r²SCAN+rVV10, with faces that a learned potential relaxed and DFT didn't predicts that tetragonal Cs$_{2}$In$_{4}$Pt [I4/mmm, No. 139] has a formation energy of a 5 nm particle, from slabs that a learned potential relaxed and DFT didn't of -0.144 eV per atom.

DFT-r2SCAN gives orthorhombic AuBTaTi [Cmcm, No. 63] a formation energy of -0.64 eV/atom.

DFT-r2SCAN predicts that triclinic Ba$_{2}$(SO$_{4}$)$_{2}$·H$_{2}$O [P1, No. 1] has a volume of 15.3 Å³/atom.

vdW-DF3-opt2 predicts that hexagonal In$_{3}$Se$_{7}$W$_{2}$ [P$\bar{6}$, No. 174] has a net magnetic moment of 0.00 μB/atom.